Simulation summary

* tetragonal Al2GeS [I-42d, tetragonal], 2 GPa: optB88-vdW theoretical Eg^dir 1.574 eV
* tetragonal SnSi7 [P-4m2, tetragonal]: PBE0@PBE theoretical Eg^dir 1.447 eV
* BeZnSn2As4 [I-4]: HSE12s theoretical Eg^dir 1.219 eV
* NaBe4As3 [P4/mmm]: BEEF-vdW theoretical Eg^dir 1.036 eV